First-principles data

With r²SCAN+rVV10, we obtain for a P-3m1 hexagonal La2O3 (0001) film, free-standing, 4 cation layers (Miller indices referred to a 3.9 × 3.9 × 6.1 Å cell, 2×2 surface cell, 3 NH3 adsorbed per 53 Å² cell on each surface) (remark: not checked against measurements) a tensile surface stress along the 7.86 Å in-plane lattice vector (compression negative) of 1.71 N/m, a surface stress perpendicular to the 7.86 Å cell edge (tensile positive) of 1.71 N/m and a shear surface stress abs(f12) (axis 1 along the 7.86 Å lattice vector) of 0.00 N/m.

Calculations on diffusion of O-site Cl via O vacancies in wurtzite BeO (space group P6_3mc, hexagonal) (path: the lowest for long-range travel within one plane, charge +3) with PBEsol (remark: the pair may not be bound; a rival form or path lies close; not checked against measurements) yield a migration volume ΔVm = ∂Em/∂P of 2.3 Å3, a slope of migration energy vs. tensile biaxial strain in the (001) plane of -67 meV/%, a minimum strain derivative of the migration barrier over orientations, uniaxial stress along [100] (tensile strain positive) of -47 meV/% and a (∂Em/∂ε)_max over orientations, uniaxial stress along [100], tension positive of 20 meV/%.